α-cristobalite SiO2(101) with 4.9 single silanols per nm², C atom (bonded to 3 H and C; one of 9 alike) of intact adsorbed Al(tBu)3, coverage 0.61 per nm²; PBEsol ΔSCF on r2SCAN+rVV10 geometries (remark: not checked against measurements); core-level C 1s binding-energy shift (relative to C bonded to 3 H and C in gaseous Al(tBu)3, a mean over 9 such atoms): -0.88 eV
(0001)-oriented α-Al2O3 with its surface hydroxylated to 15.3 bridging OH per nm², C atom (in C4H13AlN; bonded to 3 H and C) of the adsorbed product of the step O-H* + AlH3(NEtMe2) → O-AlH2(NEtMe2)* + H2, at a coverage of 0.73/nm²; r2SCAN ΔSCF on r2SCAN+rVV10 geometries (remark: not checked against measurements; the product may have lower forms); core-level C 1s binding-energy shift (relative to C bonded to 3 H and C in gaseous AlH3(NEtMe2)): -1.50 eV; initial-state part of the C 1s shift (relative to C bonded to 3 H and C in gaseous AlH3(NEtMe2)): -0.66 eV; final-state (screening) part of the C 1s shift (relative to C bonded to 3 H and C in gaseous AlH3(NEtMe2)): -0.84 eV
hydroxylated monoclinic HfO2(-111), with 2.3 terminal OH and 2.3 bridging OH per nm², C atom (in C4H12HfN2; bonded to 3 H and N; one of 4 alike) of the adsorbed product of the step O-H* + O-Hf(NMe2)3* → (O)2Hf(NMe2)2* + HNMe2 (earlier: Hf(NMe2)4 binds at O-H and loses NMe2 as HNMe2), coverage 0.76 per nm²; PBEsol ΔSCF on r2SCAN+rVV10 geometries (remark: not checked against measurements; the product may have lower forms); C 1s binding-energy shift relative to gas-phase Hf(NMe2)4 (C bonded to 3 H and N), averaged over 8 atoms of this kind: -0.47 eV
bare Ru(0001), C atom (in C2H6N; bonded to 3 H and N; C-N 1.45 Å) of the adsorbed product of the step Ta(NMe2)5 → Ta(NMe2)4* + NMe2*, coverage 0.99 per nm²; PBEsol ΔSCF on r2SCAN+rVV10 geometries (remark: not checked against measurements; the product may have lower forms); C 1s XPS chemical shift vs. C bonded to 3 H and N in gas-phase Ta[N(CH3)2]5 (adsorbate-free surface work function added): 0.18 eV
Si0.5Ge0.5(100)-(2×1), with one Cl on each dimer atom, C atom (bonded to H and 2 C; one of 3 alike) of intact adsorbed pyridine, coverage 0.82 per nm²; HSE06 ΔSCF on r2SCAN+rVV10 geometries (remark: not checked against measurements; one random arrangement of the alloy; a bond of the surface opens; less sure, as electrons probably drifted into a level that the hole pulls down); C 1s core-level shift relative to C bonded to H and 2 C in gas-phase pyridine, averaged over 3 such atoms: 0.58 eV
(0001)-oriented AlN with three-quarters of a monolayer of fluorine atoms, referenced to the topmost aluminum layer, C atom (bonded to 3 H and N; C-N 1.50 Å) of intact adsorbed HNMe2, at a coverage of 1.00/nm²; PBEsol ΔSCF on r2SCAN+rVV10 geometries (remark: not checked against measurements; the slab has an unscreened polarization field; a bond of the surface opens); core-level C 1s binding-energy shift relative to C bonded to 3 H and N in gaseous HNMe2: -0.38 eV
Si(100)-(2×1) with one OH and one H coadsorbed on each dimer in a non-alternating arrangement along the row, C atom (in a molecule with no bond to the surface; bonded to N and 2 C; C-N 1.37 Å, C-C 1.40 to 1.41 Å) of intact adsorbed benzotriazole, at a coverage of 0.85/nm²; HSE06 ΔSCF on r2SCAN+rVV10 geometries (remark: not checked against measurements; the surface is metastable, as it has a lower form); core-level C 1s binding-energy shift (relative to C bonded to N and 2 C in gaseous benzotriazole, 1.38, 1.40 and 1.41 Å from its heavy neighbours): -0.43 eV
hydroxylated β-Ga2O3(010) surface with 5.8 terminal and 5.8 bridging OH groups per nm², C atom (in C5H7O2; bonded to H and 2 C) of reacted acetylacetone (enol) (split into C5H7O2 (on Ga) and H (on O)), at a coverage of 0.73/nm²; PBEsol ΔSCF on r2SCAN+rVV10 geometries (remark: not checked against measurements; other products may be lower); C 1s CLS vs. gaseous acetylacetone (C site bonded to H and 2 C): -0.76 eV
Ir(111)-(2×2) with 0.25 ML of O in fcc sites, C atom (bonded to H and 2 C, and to Ir of the surface) of intact adsorbed (1,3-cyclohexadiene)(methylcyclopentadienyl)iridium, at a coverage of 0.98/nm²; PBEsol ΔSCF on r2SCAN+rVV10 geometries (remark: not checked against measurements; partly dissociated, with a bond stretched by over 18%; a bond of the surface opens); core-level C 1s binding-energy shift (relative to C bonded to H, 2 C and Ir in gaseous Ir(MeCp)(chd), 1.42, 1.43 and 2.27 Å from its heavy neighbours, after adding the adsorbate-free surface's work function): -0.93 eV
4H-silicon carbide, defect pair of Sc substituting for Si and H in an interstitial position (Sc(Si)–H(i)), 4H polytype, charge 0, on the Si site with 4 C at 1.88 to 1.89 Å, atom: C with 1 H at 1.08 Å, 3 Si at 1.90 to 1.91 Å and 1 Sc at 2.16 Å, 1.1 Å from the defect; r2SCAN ΔSCF (remark: such values missed their lab check; it made C-H's shift too negative); C 1s BE shift referenced to the same crystallographic site in the pristine host: 0.59 eV; C 1s BE shift referenced to the mean over C sites in the pristine host: 0.57 eV
bare Mo(110) surface, C atom (bonded to H and 2 C, and to Mo of the surface; one of 2 alike) of intact adsorbed MgCp2, at a coverage of 0.89/nm²; r2SCAN ΔSCF on r2SCAN+rVV10 geometries (remark: not checked against measurements; partly dissociated, with a bond stretched by over 18%); core-level C 1s binding-energy shift (relative to C bonded to H, 2 C and Mg in gaseous MgCp2, after adding the adsorbate-free surface's work function): -1.27 eV; initial-state part of the C 1s shift (relative to C bonded to H, 2 C and Mg in gaseous MgCp2, after adding the adsorbate-free surface's work function): 1.59 eV; final-state (screening) part of the C 1s shift (relative to C bonded to H, 2 C and Mg in gaseous MgCp2, after adding the adsorbate-free surface's work function): -2.86 eV
4H-SiC(11-20) with an overlayer of SiO2, C atom (bonded to 4 Si at 1.81 to 1.91 Å; bonded to the added Si; 2.3 Å into the 4H-SiC from the interface) at Si on C's site (charge +2; 2.6 Å into the 4H-SiC from the interface) in a stack; PBEsol ΔSCF on HSE06 geometries (remark: atoms' shifts narrowly missed their lab check; one small model of the interface; includes a wider rearrangement of the stack; atoms move off their sites; not converged with the cell's size); C 1s core-level shift relative to the mean binding energy inside defect-free 4H-SiC: 0.71 eV; C 1s ΔBE (initial-state part, ref. mean BE inside 4H-SiC without the defect): 0.74 eV
bare W(110) surface, C atom (bonded to O and Ru, and to 3 W of the surface) of intact adsorbed RuCpEt(CO)2, at a coverage of 0.88/nm²; RPBE ΔSCF on r2SCAN+rVV10 geometries (remark: not checked against measurements); core-level C 1s binding-energy shift (relative to C bonded to O and Ru in gaseous RuCpEt(CO)2, after adding the adsorbate-free surface's work function): -3.00 eV
pristine (010) facet of Pnma NiSi (smallest lattice constant b), C atom (bonded to 2 H, N and C; one of 6 alike) of intact adsorbed Ta(NtBu)(NEt2)3, at a coverage of 0.44/nm²; RPBE ΔSCF on r2SCAN+rVV10 geometries (remark: not checked against measurements; the thin slab distorts; the surface is metastable, as it has a lower form); core-level C 1s binding-energy shift (relative to C bonded to 2 H, N and C in gaseous Ta(NtBu)(NEt2)3, a mean over 6 such atoms, after adding the adsorbate-free surface's work function): 0.09 eV
bare Ta(110), C atom (bonded to H and 2 C, and to Ta of the surface) of intact adsorbed pyridine, coverage 0.81 per nm²; RPBE ΔSCF on r2SCAN+rVV10 geometries (remark: not checked against measurements); core-level C 1s binding-energy shift (relative to C bonded to H and 2 C in gaseous pyridine, 1.39 and 1.39 Å from its heavy neighbours, after adding the adsorbate-free surface's work function): -1.44 eV
β-Si3N4(0001) (6.0 NH2/nm², 6.0 NH/nm²), C atom (in C5H4F3O2, which has no bond to the surface; bonded to O and 2 C; one of 2 alike) of reacted trifluoroacetylacetone (enol) (split into C5H4F3O2 (with no bond to the surface) and H (on N)), at a coverage of 0.67/nm²; HSE06 ΔSCF on r2SCAN+rVV10 geometries (remark: not checked against measurements; other products may be lower); core-level C 1s binding-energy shift (relative to C bonded to O and 2 C in gaseous Htfac, C-O 1.24 Å, C-C 1.41 to 1.54 Å): -2.85 eV
bare θ-TaN(0001), ending in Ta, C atom (in C4H12NSi; bonded to 3 H and Si, and to Ta of the surface) of reacted SiMe3(NMe2) (split into C4H12NSi (on Ta), CH2 (on Ta) and H (on Ta)), at a coverage of 1.12/nm²; PBEsol ΔSCF on r2SCAN+rVV10 geometries (remark: not checked against measurements; the surface is metastable, as it has a lower form; other products may be lower); core-level C 1s binding-energy shift (relative to C bonded to 3 H and Si in gaseous SiMe3(NMe2), after adding the adsorbate-free surface's work function): -0.63 eV